[r2SCAN+rVV10] InGaGeTe(012) surface (Pmma, no. 51): electron work function = 4.42 eV
[r2SCAN] MnAl₃(111) surface (I4/mmm, no. 139): electron work function = 4.25 eV
[r2SCAN+rVV10] PdHg₂Sn(100) surface (Cmce, no. 64): electron work function = 4.48 eV
[r2SCAN] V5Pd2Au4 (I4/mmm), (001) surface: electron work function = 4.63 eV
[r2SCAN] Cd3NiCr8S16 (Cc), (010) surface: electron work function = 5.17 eV
[r2SCAN] SrRuO₃(210) surface (Pnma, no. 62): electron work function = 4.21 eV; vs measured: SrRuO3 (perovskite, Pnma): work function 5.2 eV
[r2SCAN] Co4Ni (I4/m), (312) surface: electron work function = 4.44 eV
[r2SCAN] Fe₅Si₃(110) surface (I4/mcm, no. 140): electron work function = 4.84 eV